Computed values

We ran HSE on the Mg_B–V_B pair in boron nitride (BN) (space group F-43m) (charge -1, spin 1/2, about C1 symmetry, nucleus: N with 3 B at 1.48 to 1.51 Å, 2.8 Å from the atom with the most spin) (remark: the ground state is unsure) and found that its smallest-magnitude principal value of the ¹⁴N hyperfine tensor is 12.8 MHz, its ¹⁴N HFC principal value A_ii (second largest in magnitude) is 12.8 MHz, its A(¹⁴N) principal value (largest in magnitude) is 42.7 MHz and its part of the ¹⁴N hyperfine constant a_iso due to core-electron spin polarization is -9.58 MHz.
We ran HSE on the Ca_Al–Li_Al pair in aluminium nitride (AlN) (charge 0, spin 1/2, about C1 symmetry, nucleus: N with 4 Al at 1.88 to 1.90 Å, 3.49 Å from the atom with the most spin) and found that its smallest-magnitude principal value of the ¹⁴N hyperfine tensor is 3.52 MHz, its ¹⁴N HFC principal value A_ii (second largest in magnitude) is 3.54 MHz, its A(¹⁴N) principal value (largest in magnitude) is 8.17 MHz and its part of the ¹⁴N hyperfine constant a_iso due to core-electron spin polarization is -1.35 MHz.
When Hg on Si's site in beta-Si3N4 (space group P63/m) (charge -1, spin 1/2, about Cs symmetry, nucleus: N with 2 Si at 1.65 to 1.66 Å and 1 Hg at 2.07 Å, 3.39 Å from the atom with the most spin, mean of 2 alike) is calculated with HSE, the smallest-magnitude principal value of the ¹⁴N hyperfine tensor is -0.53 MHz, the ¹⁴N HFC principal value A_ii (second largest in magnitude) is -0.80 MHz, the A(¹⁴N) principal value (largest in magnitude) is 8.98 MHz and the part of the ¹⁴N hyperfine constant a_iso due to core-electron spin polarization is -2.88 MHz.
When Ca on Ga's site next to Fe on Ga's site in wurtzite GaN (space group P63mc) (charge -1, spin 5/2, about Cs symmetry, nucleus: N with 1 Fe at 1.89 Å, 2 Ga at 1.89 to 1.90 Å and 1 Ca at 2.23 Å, 1.89 Å from the atom with the most spin) is calculated with HSE, the smallest-magnitude principal value of the ¹⁴N hyperfine tensor is 4.44 MHz, the ¹⁴N HFC principal value A_ii (second largest in magnitude) is 6.60 MHz, the A(¹⁴N) principal value (largest in magnitude) is 7.70 MHz and the part of the ¹⁴N hyperfine constant a_iso due to core-electron spin polarization is -2.33 MHz.